We ran PBE on the (111) facet of L12 MnNi3 (slab thickness = 4.1 Å) and found that its mean distance to the nearest neighbour is 2.456 Å, its distance between the film's outermost nuclei is 2.266 Å and its shortest distance between two atoms is 2.433 Å.
When a (001) film of CoPt (about 9 Å thick ({311} on the underlying cubic axes), with Ni for the outermost Pt) is calculated with PBEsol, the mean distance to the nearest neighbour is 2.405 Å, the height between the outermost atoms is 6.557 Å and the distance from a replaced site to the nearest atom of the rest of the film is 2.348 Å.
We ran PBEsol on the (11-20) facet of trigonal Cu2InAlO4 (space group #164) (slab thickness = 4.6 Å) and found that its mean distance to the nearest neighbour is 1.850 Å, its distance between the film's outermost nuclei is 3.310 Å and its shortest distance between two atoms is 1.780 Å.
When the (100) facet of monoclinic hafnium titanate (space group #5) (slab thickness = 4.8 Å) is calculated with PBEsol, the mean distance to the nearest neighbour is 1.862 Å, the distance between the film's outermost nuclei is 4.072 Å and the shortest distance between two atoms is 1.781 Å.
When the (11-20) surface of CaV2As2 (space group P-3m1) (3.9 Å film) is calculated with PBE, the mean distance to the nearest neighbour is 2.465 Å, the distance between the film's outermost nuclei is 2.755 Å and the shortest distance between two atoms is 2.195 Å.
We ran PBEsol on the (11-20) facet of α-magnesium bismuthide (slab thickness = 7.0 Å) and found that its mean distance to the nearest neighbour is 2.931 Å, its distance between the film's outermost nuclei is 5.103 Å and its shortest distance between two atoms is 2.901 Å.
We ran PBE on the (10-10) surface of Al2InN3 (space group P-3m1) (10.5 Å film) and found that its mean distance to the nearest neighbour is 1.968 Å, its distance between the film's outermost nuclei is 9.581 Å and its shortest distance between two atoms is 1.839 Å.
We ran rev-vdW-DF2 on a 2D slab of monoclinic Tl2Ti2AsPSe10 (space group #8) (2-layer stack) and found that its mean distance to the nearest neighbour is 2.444 Å, its height between the outermost atoms is 9.265 Å and its mean spacing of the layers is 5.739 Å.
We ran PBE on the (010) facet of orthorhombic NbIrGe (space group #62) (slab thickness = 7.8 Å) and found that its mean distance to the nearest neighbour is 2.520 Å, its distance between the film's outermost nuclei is 6.835 Å and its shortest distance between two atoms is 2.434 Å.
When the (100) facet of δ′-dititanium nitride (space group #141) (slab thickness = 4.1 Å) is calculated with PBEsol, the mean distance to the nearest neighbour is 2.043 Å, the distance between the film's outermost nuclei is 2.353 Å and the shortest distance between two atoms is 2.040 Å.
When the (010) surface of W3MoSi8 (space group Cmmm) (11.8 Å film) is calculated with PBE, the mean distance to the nearest neighbour is 2.570 Å, the distance between the film's outermost nuclei is 10.35 Å and the shortest distance between two atoms is 2.524 Å.
When the (001) facet of orthorhombic Ca3NAs (space group #62) (slab thickness = 10.0 Å) is calculated with PBEsol, the mean distance to the nearest neighbour is 2.452 Å, the distance between the film's outermost nuclei is 8.935 Å and the shortest distance between two atoms is 2.207 Å.
When the (100) facet of monoclinic Zr2O2STe (space group #4) (slab thickness = 17.4 Å) is calculated with LDA, the mean distance to the nearest neighbour is 2.253 Å, the distance between the film's outermost nuclei is 16.67 Å and the shortest distance between two atoms is 1.904 Å.
When a 2D slab of Janus PtSSe (5-layer stack) is calculated with PBE+D3(BJ), the mean distance to the nearest neighbour is 2.450 Å, the height between the outermost atoms is 21.55 Å and the mean spacing of the layers is 4.757 Å.
When the (010) surface of AgCuAl (space group Imm2) (4.8 Å film) is calculated with PBEsol, the mean distance to the nearest neighbour is 2.557 Å, the distance between the film's outermost nuclei is 3.299 Å and the shortest distance between two atoms is 2.471 Å.
When the (010) facet of orthorhombic cesium triiodide (space group #62) (slab thickness = 10.2 Å) is calculated with PBEsol, the mean distance to the nearest neighbour is 3.129 Å, the distance between the film's outermost nuclei is 6.903 Å and the shortest distance between two atoms is 2.883 Å.